Task: estimate the DD-PBE0 on HSE06 geometries result for a Ca–H defect pair (Ca_Al–H_i) in corundum (alumina) (charge -1, spin 1/2, about C1 symmetry, nucleus: Al with 6 O at 1.84 to 1.98 Å and 1 H at 1.91 Å, 1.91 Å from the atom with the most spin) (remark: this charge is never the stable one; the isotropic part lacks core polarization).
Answer: isotropic component of the aluminum-27 hyperfine interaction -30.2 MHz and b(²⁷Al) = (A_∥ − A_iso)/2 3.26 MHz

Q: What does r²SCAN on HSE06 geometries give for an Y–Zn defect pair (Y_Al–Zn_Al) in wurtzite aluminum nitride (charge +1, spin 1, about C1 symmetry, nucleus: Al with 4 N at 1.85 to 1.88 Å, 1.87 Å from the atom with the most spin) (remark: the isotropic part lacks core polarization)?
A: The isotropic component of the aluminum-27 hyperfine interaction is -11.3 MHz and the b(²⁷Al) = (A_∥ − A_iso)/2 is 0.28 MHz.